{"formula": "TbAu2Si2", "sg": "I4/mmm", "case": "(101) surface, ending in half a plane of Tb over Au", "xc": "r2SCAN", "vacuum work function [eV]": 3.4}
{"formula": "tetragonal barium titanium oxide", "case": "substitutional Cu on the Ba site", "xc": "DD-RSH-CAM", "remark": "By its imaginary polar vibration the perfect crystal would distort at 0 K, and these numbers are for the undistorted form", "(0/+1) thermodynamic transition level above the valence band edge [eV]": 0.69, "(0/+1) thermodynamic transition level below the conduction band edge [eV]": 3.65, "(−1/0) thermodynamic transition level above the valence band edge [eV]": 3.91, "(−1/0) thermodynamic transition level below the conduction band edge [eV]": 0.43}
{"formula": "LiTaO3", "sg": "P-1", "case": "neutral Ta vacancy, Ta-rich", "xc": "r2SCAN", "E_f [eV]": 14.7}
{"formula": "Y2Rh3Pt", "sg": "R-3m", "case": "(0001) surface, ending in Y over 3 Rh", "xc": "r2SCAN", "vacuum work function [eV]": 2.3}